Calculated properties

When TcTa2O7 (No. 119) (double counting: following, bands: r2scan, kelvin: 600) is calculated with r²SCAN+DMFT at 600 K, paramagnetic, the local magnetic moment at long times in dynamical mean-field theory is 2.62 Bohr magnetons and the DMFT instantaneous local magnetic moment is 2.85 Bohr magnetons.